DFT results

| Crystal | Symmetry | System | Method | Remark | Result |
|---|---|---|---|---|---|
| Nb2CN (100) surface | Imm2, No. 44 | film thickness 7.4 Å | r2SCAN | - | average DOS within approximately ±0.2 eV of the Fermi level 0.649 states/eV per atom |
| PtAu4Ag | Cmmm, No. 65 | - | r2SCAN | - | lattice constant a 4.170 Å; b-axis lattice constant 11.94 Å; cell length c 4.109 Å |
| Hf3Zr3GaBi2 | P-62m, No. 189 | neutral bismuth vacancy, 27-atom supercell | r2SCAN | - | average DOS within approximately ±0.4 eV of the Fermi level 0.594 states/eV per atom |
| TlPbBr3 | Cmcm, No. 63 | - | HSE06 | - | lattice constant a 4.436 Å; b-axis lattice constant 14.59 Å; cell length c 11.20 Å |
| NbRhPt3 (001) surface | Cmcm, No. 63 | film thickness 7.7 Å | r2SCAN+SOC | - | calculated energy gap 0.00 eV |
| K2RuCl4Br2 | I4/mmm, No. 139 | - | LDA | - | average DOS within approximately ±0.2 eV of the Fermi level 0.612 states/eV per atom; DOS spin polarization near E_F -97.41 %; highest spin magnetic moment among all atomic sites 1.402 Bohr magnetons |
| ZrCu4Zn | F-43m, No. 216 | neutral zinc vacancy, 24-atom supercell | r2SCAN+D3(BJ)-ATM | - | average DOS within approximately ±0.4 eV of the Fermi level 0.457 states/eV per atom |
| Ba2LaTaO6 | C2/m, No. 12 | hafnium replacing lanthanum, 1-in-4 replacement | mTASK | - | highest spin magnetic moment among all atomic sites 0.342 Bohr magnetons |
| Zr4CoPd (101) surface | P4/mcc, No. 124 | film thickness 6.2 Å | HSE06 | doubtful: it includes the strain energy of another functional's geometry | surface formation energy 1.76 J m⁻² |
| PdAuAg | C2, No. 5 | - | PBEsol | - | average DOS within approximately ±0.2 eV of the Fermi level 0.325 states/eV per atom; VRH shear modulus G 47.05 GPa; isotropic Young's modulus in the Voigt–Reuss–Hill (VRH) scheme 128.9 GPa; Poisson's ratio (Voigt–Reuss–Hill average) 0.370; polycrystalline longitudinal sound velocity 4.000 km/s; isotropic aggregate V_S 1.816 km/s |
| IrRhCoCu (11-20) surface | P3m1, No. 156 | film thickness 4.0 Å | PBEsol | - | average nearest-neighbour interatomic distance 2.400 Å; slab thickness between the outermost nuclei 2.462 Å; shortest interatomic contact 2.181 Å |
| In4GaTe4Se (100) surface | Imm2, No. 44 | film thickness 4.3 Å | r2SCAN | - | surface formation energy 0.26 J m⁻² |
| CdSnPSb | I2_12_12_1, No. 24 | silicon replacing tin, 1-in-8 replacement | LDA | - | calculated ε(lowest unoccupied) − ε(highest occupied) 0.046 eV |
| Sc4FeZn3 (110) surface | P4/mmm, No. 123 | film thickness 6.8 Å | PBEsol | - | average DOS within approximately ±0.2 eV of the Fermi level 1.120 states/eV per atom; DOS spin polarization near E_F -20.03 %; highest spin magnetic moment among all atomic sites 1.245 Bohr magnetons |
| Co3ZnC | Pm-3m | Cd substituting for Zn, 25% Cd | PBEsol | - | lattice constant a 3.707 Å; ⟨d⟩ from the doped site to its 12 NNs 2.672 Å; volumetric strain based on volume per atom 1.917 % |
| Ta2Pd | P4/nmm | - | PBEsol | without LO-TO splitting | highest optical phonon frequency at Γ 191 cm⁻¹ |
| MnCo3Ga4 | P4/mmm, No. 123 | - | PBEsol+DMFT | - | largest lasting magnetic moment of any d shell in the paramagnetic regime 2.558 Bohr magnetons; maximum equal-time d-shell moment 2.993 Bohr magnetons |
| CoCu4NiAl6 | P2/m, No. 10 | - | SG4 | - | volume per atom 12.4 A^3/atom |
| PtAu | R-3m, No. 166 | nickel replacing platinum, 1-in-16 replacement | PBEsol | - | average DOS within approximately ±0.4 eV of the Fermi level 0.726 states/eV per atom |
| Co2TlSe2 (101) surface | I4/mmm, No. 139 | film thickness 7.3 Å | PBEsol | - | average nearest-neighbour interatomic distance 2.379 Å; slab thickness between the outermost nuclei 5.942 Å; shortest interatomic contact 2.228 Å |
| Sr2CN2F2 | P-3m1, No. 164 | oxygen replacing fluorine, 1-in-8 replacement | HSE06 | - | total spin moment per cell 1 Bohr magnetons |
| TlAlPo2 (101) surface | I4/mcm, No. 140 | film thickness 10.7 Å | LDA | doubtful: it includes the strain energy of another functional's geometry | surface formation energy 0.47 J m⁻² |
| chalcopyrite ZnSiP2 | I-42d | Bi substituting for Si, 1 in 8 | HSE06 | doubtful | total spin moment per cell 0.500 Bohr magnetons; highest spin magnetic moment among all atomic sites 0.050 Bohr magnetons |
| Pb2SnS2Se | Pm, No. 6 | neutral oxygen interstitial, 24 atoms per supercell, pure elements as reference | HSE06 | doubtful: it includes the strain energy of another functional's geometry | formation enthalpy -0.76 eV |